In$_4$PAs$_3$ [P222$_1$, No. 17], Si dopant on an As site (Si$_\text{As}$) (site 3 of 3), 1 in every 12 substituted | r2SCAN (remark: doubtful) | total spin magnetic moment of the cell: 0.222 μ_B | largest local spin magnetic moment μ$_{spin}$: 0.059 μ_B
Ir$_2$UGe$_2$ [P4/nmm, No. 129], (100) surface, t$_{film}$ = 8.3 Å | r2SCAN (remark: not the ground state; doubtful: it includes the strain energy of another functional's geometry) | specific surface energy: 1.41 J/m^2